First-principles data

Task: estimate the PBEsol result for a two-dimensional structure of TiS3 (#11) (1-layer) (remark: doubtful: it includes the strain energy of another functional's geometry).
Answer: formation enthalpy -1.08 eV atom⁻¹